Simulation summary

1. BaScAgTe2Se (space group No. 63): r2SCAN meta-GGA electron effective mass 0.60 electron masses
2. PbCdSn2Se4 (space group No. 12): DFT (PBEsol) formation energy -0.46 eV per atom
3. ordered W0.5Mo0.5O2 (space group No. 65), [001] axis strained by -2.25%, remaining dimensions unchanged: r2SCAN-L (remark: doubtful) energy relative to the unstrained cell 9.039 meV/atom
4. Cu2PS4 (space group I-42m): DFT (PBEsol) elastic constant C33 75.40 GPa, elastic constant C44 29.46 GPa, Poisson's ratio (Hill average) 0.343, longitudinal speed of sound in a polycrystal 4.338 km/s, transverse speed of sound in a polycrystal 2.119 km/s, elastic Debye temperature 267.5 K
5. InAl2N3 (space group No. 156): r2SCAN meta-GGA volume 12.1 Å³ per atom
6. InGa3AlN5 (space group R3m), +0.8% biaxial strain in the (0001) plane: HISS volume 11.9 Å³ per atom
7. WPt5 (space group No. 189), under 6 GPa pressure: HSE06 hybrid DFT calculated band gap 0.00 eV
8. FeVO4 (iron vanadate) (space group No. 22), with the lattice vectors of FeNbO4: PBEsol+DMFT largest lasting moment of a d shell in the paramagnet 4.667 μB, largest instantaneous moment of a d shell 4.700 μB